At the ωB97M-V/SMD//B3LYP-D4 level, the aqueous oxidation of the Si-Si bond of Si(OSiH3)2(SiH3)-SiH3 (a cluster model of silicon under its native oxide) by HO2⁻ (stepwise oxidation mechanism, 3 additional explicit waters, etchant concentration 1 mol/L) (remark: this method missed its lab check; no saddle was found, so a constrained structure stands in for it) shows a Gibbs free energy of the first transition state (Si-O bond formation) relative to the separated reactants at 25 °C of 23.5 kJ mol⁻¹.